{"formula": "intermetallic VNb5Sn2", "sg": "P-4m2, no. 115", "case": "-0.8% (100) biaxial strain", "xc": "PBEsol", "average volume per atom [Å3/atom]": 18}
{"formula": "C6H9N3S2", "sg": "P21, no. 4", "case": "P = 1.5 GPa", "xc": "rVV10", "lattice parameter a [Å]": 5.860, "cell parameter along the b axis [Å]": 6.787, "c-axis lattice parameter [Å]": 10.11, "theoretical density [g/cm³]": 1.546, "average nearest-neighbor distance ⟨dNN⟩ [Å]": 1.184, "distance from carbon to the closest atom in its first coordination shell [Å]": 1.084}
{"formula": "Ba4CuAuSb2 (barium copper gold antimonide)", "sg": "P4/mmm, no. 123", "xc": "PBEsol", "arithmetic mean of the Voigt and Reuss shear moduli [GPa]": 18.16, "polycrystalline Young's modulus (Hill) [GPa]": 46.41, "stiffness matrix element C11 [GPa]": 58.04, "stiffness matrix element C12 [GPa]": 25.81, "stiffness matrix element C13 [GPa]": 20.72}
{"formula": "Ga2B2P3Sb", "sg": "R3m, no. 160", "case": "+4.5% (0001) biaxial strain", "xc": "HSE06", "average volume per atom [Å3/atom]": 19}